Calculated properties

Compound & Symmetry & Case & Theory & Result \\
\hline
monoclinic Ba2HgAsSb & #11 & - & hybrid DFT (HSE06) & computed band gap 0.7 eV \\
Mg2YSbO6 & R-3 & - & EV93 & ⟨ε_∞⟩ 3.376; direction-averaged n(0) 1.837; linear birefringence (e-ray index minus o-ray index) 0.016 \\
BaLaAg2Zn2 & P-3m1 & - & PET-OMAD-S (machine-learned potential) & atomic volume 25 Å^3/atom \\
rhombohedral ordered K0.5Na0.5BaBr3 & #146 & +1.5% biaxial strain in the (0001) plane & DFT-PBEsol & ε_s 6 \\